1. Bi5SbSeTe8 [Cm]: PET-OMat-S+D3(BJ) (machine-learned potential) shear modulus (Hill average) 17.84 GPa, Young's modulus (Hill average) 46.48 GPa, Poisson's ratio (Hill average) 0.302
2. PbCdTe2 [R3m]: MACE-MPA-0+D3(BJ) (machine-learned potential) (remark: doubtful: it relaxed to a cell whose proportions differ from the given one's by over 8%) shear modulus (Hill average) 6.12 GPa, Young's modulus (Hill average) 16.88 GPa, elastic constant C11 41.20 GPa, elastic constant C12 21.79 GPa, elastic constant C13 12.01 GPa, elastic constant C33 36.59 GPa
3. LaSiGeTaO8 [I-4m2]: MACE-MPA-0+D3(BJ) (machine-learned potential) shear modulus (Hill average) 80.25 GPa, Young's modulus (Hill average) 212.1 GPa, elastic constant C11 359.2 GPa, elastic constant C12 73.89 GPa, elastic constant C13 138.0 GPa, elastic constant C33 372.4 GPa
4. ordered Sr0.5Ca0.5 [Pm-3m]: DFT (PBE) shear modulus (Hill average) 7.97 GPa, Young's modulus (Hill average) 20.60 GPa, elastic constant C11 19.94 GPa, elastic constant C12 14.84 GPa, elastic constant C44 16.25 GPa